Computed values

formula  space group  system  experiment  theory  remark  calculated smallest direct gap [eV]
MgSc$_{2}$O$_{4}$  R3m  -  -  DD-RSH-CAM  -  7.826
SnPb$_{5}$S$_{2}$Te$_{4}$  Cm  -  -  r²SCAN  -  0.877
Cd$_{3}$ZnSe$_{4}$  R3m  -  -  HSEsol  -  1.505
kesterite Cu2ZnSnSe4  I-4  -3% uniaxial strain along [001]  unstrained Cu2ZnSnSe4 (kesterite, I-4): band gap = 1.0 eV (approximate value)  r²SCAN+D3(BJ)  doubtful: the gap is so narrow that the bands may be crossed or inverted  0.080